First-principles data

DyCuO$_{3}$ [Pnma, no. 62] by r2SCAN+U+rVV10 -> bulk modulus B 197 GPa
AlBO$_{3}$ (aluminum orthoborate) [C2/m, no. 12], temperature: 300, grain: 20 by HSE06 -> κ$_{L}$,c (300 K, BTE, HSE06) 57.26 W/m-K